Computed values

| Formula | Case | Method | Remark | Result |
|---|---|---|---|---|
| V_O defect in the interface region of Al₂O₃ on In₀.₅Ga₀.₅As(110) | 4.2 Å into the amorphous Al2O3 from interface 2, the lower (110) face of In0.5Ga0.5As against Al2O3, at a site bonded to 3 Al | TASK | one site in one model; one charge is only metastable; includes a wider rearrangement of the stack; a lower structure may be missing; the same calculation in HSE06 missed its lab check | trap energy ET − EV for the +2/+1 transition, with respect to the In₀.₅Ga₀.₅As valence band 1.16 eV |
| antiparallel-stacked MgCl₂ bilayer in the AbC AcB configuration | sites lettered from the bottom, anions in capitals | HSE06 on r2SCAN+rVV10 geometries | not checked against measurements | VBM relative to the vacuum level above (at 0.21 of the way from Γ to K) -9.145 eV; layer 1 contribution to the VBM (layers counted from the bottom) 49 %; layer 2 contribution to the VBM (layers counted from the bottom) 51 % |
| a-InGaZnO₄ obtained at a quenching rate of 3 K ps⁻¹ | O atom (bonded to 1 In, 2 Ga and 1 Zn; 2.48 Å from the defect) at an O vacancy (charge +2; the missing O was bonded to 1 Ga and 2 Zn; nearest metals Zn at 2.1 Å, Ga at 2.1 Å, Zn at 2.9 Å, In at 2.9 Å and Ga at 3.1 Å) | r2SCAN | such values missed their lab check; a learned potential made the glass; includes a lasting rearrangement of the glass | electric quadrupole coupling constant C_Q of the O-17 nucleus 3.75 MHz; electric-field-gradient (EFG) asymmetry η 0.62 |
| Si vacancy with added 4 H near the interface of Si₃N₄ on Si(001) | 1.2 Å into the Si from interface 1 | HSE06 | one site in one model | net magnetic moment (spin only) in charge state +1 1 μ_B; Hirshfeld spin on the main spin-bearing atom, Si, q = +1 0.47 μ_B |